* C [Fd-3m], B on C's site next to O on C's site, charge 0, spin 1/2, about Cs symmetry, nucleus: B with 3 C at 1.56 to 1.58 Å and 1 O at 1.58 Å, part of the defect, 2.81 Å from the atom with the most spin: HSE06 ¹¹B quadrupolar coupling constant C$_{Q}$ 3.53 MHz, nuclear quadrupole coupling asymmetry η 0.05, spin-up minus spin-down electron count in the atom's Voronoi cell 0.002 electrons
* diamond-cubic Ge, complex of a Si substitutional and H in an interstitial position, total spin moment of 0 μB in the +1 charge state and 1 μB in the 0 charge state: HSE06 (remark: one charge is never the lowest (negative U)) mass-weighted lattice relaxation ΔQ between the +1 and 0 charge states 1.15 amu^½ Å, largest single-atom relaxation between charge states +1 and 0 0.04 Å
* amorphous gallium zinc oxide with an atomic Ga:Zn ratio of 1:1, O atom (bonded to 2 Ga and 1 Zn; 2.84 Å from the defect) at an O vacancy (charge 0; the missing O was bonded to 2 Ga and 1 Zn; nearest metals Ga at 1.5 Å, Ga at 1.6 Å, Zn at 2.3 Å, Zn at 3.3 Å and Ga at 3.6 Å): r²SCAN (remark: such values missed their lab check; a learned potential made the glass) electric quadrupole coupling constant C_Q of the O-17 nucleus 4.01 MHz, asymmetry parameter of the nuclear quadrupole interaction 0.54
* HfO$_{2}$ with the monoclinic P21/c structure and dual cation substitution by Ca (3.12%) and Mo (3.12%), fully relaxed Hf$_{30}$CaMoO$_{64}$ supercell, one special quasi-random structure: r²SCAN+rVV10 (remark: not checked against measurements) orientationally averaged ε$_{∞}$ 4.71
* ZrO$_{2}$ with the monoclinic P21/c structure and dual cation substitution by La (12.5%) and Mo (6.25%), fully relaxed Zr$_{26}$La$_{4}$Mo$_{2}$O$_{64}$ supercell, one special quasi-random structure: HSE06 (remark: not checked against measurements; the monoclinic phase is strongly distorted) orientationally averaged ε$_{∞}$ 4.54
* the aqueous cleavage of the Si-N bond of Si(NH2)F2-NHSiH3 (a cluster model of silicon nitride) by OH⁻ with N(CH3)4⁺, 3 further explicit waters, etchant at 1 mol/L, its parts already together, associative path: r²SCAN-D4/SMD//B3LYP-D4 (remark: this method missed its lab check; the change with temperature is unreliable; ωB97M-V's Si-N barriers are far below those from measured etch rates) per-bond log10 TST rate (rate in s⁻¹) for 1 M preassociated etchant at T = 80 °C 5.5
* bond scission of adsorbed CH$_{3}$CHCHC that gives CH$_{2}$CHCHC* and H* on rhodium (100): r²SCAN+rVV10//rev-vdW-DF2 (remark: the same calculation in rev-vdW-DF2 missed its lab check) barrier height from the adsorbed reactant to the transition state 0.54 eV
* OH-terminated α-cristobalite SiO$_{2}$(101) bearing 4.9 single Si–OH groups per square nanometer, C atom (in C8H17N2Ni; bonded to H, N and 2 C; C-N 1.47 Å, C-C 1.52 to 1.53 Å) of the adsorbed product of the step O-H* + Ni(iPr-amd)2 → O-Ni(iPr-amd)* + HiPr-amd (iPr-amd = N,N'-diisopropylacetamidinato), adsorbed at a surface density of 0.61 × 10¹⁴ per cm²: HSE06 ΔSCF on r²SCAN+rVV10 geometries (remark: not checked against measurements; the product may have lower forms) C 1s CLS relative to C coordinated to 4 H in an isolated CH$_{4}$ molecule 0.55 eV
* zinc-blende InP [F-43m], Mg on In's site next to a vacancy of P, charge +1, spin 1/2, about C3v symmetry: DD-PBE0 on HSE06 geometries (remark: this charge is never the stable one) combined contribution of all indium atoms to the net spin magnetisation 0.65 electrons, combined contribution of all magnesium atoms to the net spin magnetisation 0.05 electrons, combined contribution of all phosphorus atoms to the net spin magnetisation 0.30 electrons
* reaction Al(C2H5)(Cp)* → Al(Cp)* + C2H5* on Al/Cu-terminated η2-CuAl(001) (axes b < c < a): RPBE//rev-vdW-DF2 (remark: this method puts whole depositions too far uphill) reaction energy at infinite separation of the adsorbed species -0.61 eV
* a shorted capacitor of polar (Pca21) Hf0.5Zr0.5O2 (001) between Mo(110) electrodes, 8 cation planes thick, ordered alloy, bcc Mo strained to fit the film, abrupt single-domain model, polarization counted from cubic fluorite, with V in place of all the outermost cations and 1/2 O added for each outermost cation at its top interface, polarized away from the top interface: LDA on r²SCAN+rVV10 geometries (remark: not checked against measurements; sensitive to spin) shift in the top-electrode electron injection barrier, referenced to the stoichiometric interface 0.62 eV
* polar orthorhombic (Pca21) ZrO2 with Ga on 6.25% of the cation sites and compensating vacancies on 1.56% of the O sites, (001) film at +3% biaxial strain, one quasi-random Zr30Ga2O63 cell, lowest unconstrained path found for polarization reversal in 32 formula units: PBEsol (remark: not checked against measurements; the polar phase is strongly distorted) energy barrier to polarisation reversal, ΔE$_{b}$ 45.4 meV per formula unit